Computed values

Within r2SCAN meta-GGA, a Hf2Nb2CN3(110) slab (space group P2/m) (10.7 Å film) is found to have a mean NN distance of 2.170 Å, a separation of the film's two opposite outermost atomic planes of 9.504 Å and a closest atom–atom distance of 2.104 Å.

Within r2SCAN meta-GGA, the (10-10) surface of AuPd2InSn2 (space group P-3m1) (4.0 Å film) is found to have a mean NN distance of 2.698 Å, a separation of the film's two opposite outermost atomic planes of 3.578 Å and a closest atom–atom distance of 2.652 Å.

Within DFT (PBEsol), a Zn3Sb2(100) slab (space group P-1) (4.2 Å film) is found to have a mean NN distance of 2.525 Å, a separation of the film's two opposite outermost atomic planes of 3.656 Å and a closest atom–atom distance of 2.469 Å.

Within r2SCAN+D3(BJ), a 2D sheet of γ′-GaSe (2 layers) is found to have a mean NN distance of 2.442 Å, a thickness between the outermost atoms of 12.74 Å and a mean interlayer spacing ⟨d⟩ of 8.007 Å.